DFT results

NbRu3TaTi (110) (P4mm) (4.3-Å-thick slab) was studied in HSE06 hybrid DFT (remark: doubtful: it includes the strain energy of another functional's geometry), where its surface energy σ equals 2.5 J/m2.

scandium monoselenide (11-20) (P-6m2) (12.6-Å-thick slab) was studied in HSE06 hybrid DFT (remark: doubtful: it includes the strain energy of another functional's geometry), where its surface energy σ equals 0.7 J/m2.

ordered Hg0.2Zn0.8Te (100) (I-4m2) (6.5-Å-thick slab) was studied in HSE06 hybrid DFT, where its surface energy σ equals 0.3 J/m2.

Within DFT (PBEsol), Al5Co4Ta (101) (P4/mmm) (5.6-Å-thick slab) is found to have a surface energy σ of 2.8 J/m2.

Ag2LaY3 (110) (P4/mmm) (10.1-Å-thick slab) was studied in r2SCAN meta-GGA, where its surface energy σ equals 0.9 J/m2.

Within rev-vdW-DF2, D019 SnTi3 (10-10) (10.1-Å-thick slab) (remark: doubtful: it includes the strain energy of another functional's geometry) is found to have a surface energy σ of 1.7 J/m2.

Within EAM (force field), Ag5Pt3 (110) (P4/mmm) (7.9-Å-thick slab) is found to have a surface energy σ of 1.4 J/m2.

Within r²SCAN+rVV10, L12 Fe3Pt (311) (Pm-3m) (5.5-Å-thick slab) (remark: doubtful: it includes the strain energy of another functional's geometry) is found to have a surface energy σ of 2.6 J/m2.

The (110) surface of HfNb2Mo (P4/mmm) (9.1 Å film) was studied in TM (remark: doubtful: it includes the strain energy of another functional's geometry), where its surface energy σ equals 2.4 J/m2.

MnSn2Y6 (10-10) (P-62m) (14.0-Å-thick slab) was studied in HSE06 hybrid DFT (remark: doubtful: it includes the strain energy of another functional's geometry), where its surface energy σ equals 1.1 J/m2.

Within HSE06 hybrid DFT, Ag3RbTe2 (110) (C2/m) (8.7-Å-thick slab) (remark: doubtful: it includes the strain energy of another functional's geometry) is found to have a surface energy σ of 0.2 J/m2.

Within N12, cadmium(II) telluride (100) (Pmmn) (11.5-Å-thick slab) (remark: doubtful: it includes the strain energy of another functional's geometry) is found to have a surface energy σ of 0.2 J/m2.

Within HSEsol, Al6Ti (100) (C2/m) (9.5-Å-thick slab) (remark: doubtful: it includes the strain energy of another functional's geometry) is found to have a surface energy σ of 1.1 J/m2.

vanadyl molybdate (010) (Cm) (3.7-Å-thick slab) was studied in BLYP (remark: doubtful: it includes the strain energy of another functional's geometry), where its surface energy σ equals 0.0 J/m2.

Within WC, barium hydride nitride (11-20) (P-3m1) (3.9-Å-thick slab) (remark: doubtful: it includes the strain energy of another functional's geometry) is found to have a surface energy σ of 0.4 J/m2.

ordered LiTe0.5S1.5 (001) (P21/c) (11.5-Å-thick slab) was studied in DFT-LDA (remark: doubtful: it includes the strain energy of another functional's geometry), where its surface energy σ equals 0.5 J/m2.

Within revTPSS, the (100) surface of IrSiTe (P21/c) (5.8 Å film) (remark: doubtful: it includes the strain energy of another functional's geometry) is found to have a surface energy σ of 0.9 J/m2.

Within PET-OMat-S (machine-learned potential), CoGe2Zr3 (001) (Pnma) (10.4-Å-thick slab) is found to have a surface energy σ of 1.5 J/m2.

Within r2SCAN meta-GGA, AsAuC2Mn4 (11-20) (P-6m2) (4.4-Å-thick slab) is found to have a surface energy σ of 1.5 J/m2.

ordered In0.5Ga0.5S (010) (P21/m) (7.3-Å-thick slab) was studied in vdW-DF3-opt1 (remark: doubtful: it includes the strain energy of another functional's geometry), where its surface energy σ equals 0.3 J/m2.

Within optPBE-vdW, BaPdSr3 (100) (I4mm) (12.1-Å-thick slab) (remark: doubtful: it includes the strain energy of another functional's geometry) is found to have a surface energy σ of 0.4 J/m2.

Within EAM (force field), Co4Ni3Pd (010) (C2/m) (5.0-Å-thick slab) is found to have a surface energy σ of 2.1 J/m2.

ordered CoGe0.2Si0.8 (110) (P4/m) (13.6-Å-thick slab) was studied in r2SCAN meta-GGA, where its surface energy σ equals 0.9 J/m2.

The (100) surface of Zn2InAl2 (I4/mmm) (7.9 Å film) was studied in BEEF-vdW, where its surface energy σ equals 0.8 J/m2.